Calculated properties

Q: What does vdW-DF-C09 give for TiAl2PbO6 (C2/c, no. 15)?
A: The electron effective mass is 1.51 m_e.

Task: estimate the r2SCAN+D3(BJ) result for ordered CuSbSe0.25S0.75Te (Pm, no. 6).
Answer: electron effective mass 0.11 m_e

Task: estimate the r²SCAN result for Cu2CdSiS4 (I-42m).
Answer: electron effective mass 0.21 m_e

Task: estimate the r2SCAN+D4 result for B8As3P5 (Cm).
Answer: electron effective mass 0.30 m_e

Task: estimate the PBEsol+D3 result for ordered Cd0.25Zn0.375Hg0.375S0.25Te0.75 (C2, no. 5).
Answer: electron effective mass 0.04 m_e

Q: What does mTASK give for ordered HgSe0.5S0.5 (P21/m, no. 11)?
A: The electron effective mass is 0.49 m_e.

Task: estimate the GGA-PBEsol result for Ba6MoW3O18 (R3) (remark: doubtful).
Answer: electron effective mass 4.34 m_e

Q: What does rVV10 give for AlInSe3 (R3m, no. 160)?
A: The electron effective mass is 0.11 m_e.

Q: What does r2SCAN+rVV10 give for SnZrS4 (Pmn21, no. 31)?
A: The electron effective mass is 0.50 m_e.

Task: estimate the r²SCAN result for ordered Al0.25Ga0.75O (C2, no. 5).
Answer: electron effective mass 0.34 m_e

Task: estimate the r2SCAN+D4 result for Cd2Rb2OSe2 (C2/m, no. 12).
Answer: electron effective mass 0.23 m_e

Q: What does r²SCAN give for SnLu2GeO7 (Imma, no. 74)?
A: The electron effective mass is 0.32 m_e.

Task: estimate the mTASK result for ordered LiIn0.5Ga0.5S2 (I-4, no. 82).
Answer: electron effective mass 0.65 m_e

Task: estimate the r2SCAN+rVV10 result for CrVCl4I2 (C2/m, no. 12) (remark: not the ground state).
Answer: electron effective mass 3.73 m_e

Task: estimate the HSE result for Cu2Sr2OSeF2 (P4mm, no. 99).
Answer: electron effective mass 0.37 m_e

Task: estimate the HSE06+D3(BJ) result for InGeTe3 (P-31m).
Answer: electron effective mass 0.38 m_e

Task: estimate the GGA-PBEsol result for MgHgZnCdS4 (Cm).
Answer: electron effective mass 0.13 m_e

Task: estimate the r²SCAN result for ZnBeTe2 (Pmc21, no. 26).
Answer: electron effective mass 0.32 m_e

Task: estimate the sX-LDA result for CdZnSiGeAs4 (I-4).
Answer: electron effective mass 0.08 m_e

Task: estimate the optB88-vdW result for Ga2InS2Se (Cm, no. 8).
Answer: electron effective mass 0.27 m_e

Q: What does HISS give for a two-dimensional crystal of NaSnBr3 (sodium tin bromide) (Cmc21, no. 36) (layer count 1)?
A: The electron effective mass is 0.38 m_e.

Q: What does optB86b-vdW give for Zn3As2O6 (zinc orthoarsenite) (P21/c, no. 14)?
A: The electron effective mass is 0.92 m_e.

Task: estimate the GLLB-SC result for Zn2Hg2PbCdS6 (P1, no. 1).
Answer: electron effective mass 0.47 m_e

Q: What does mTASK give for SrLiP (Pnma, no. 62)?
A: The electron effective mass is 0.55 m_e.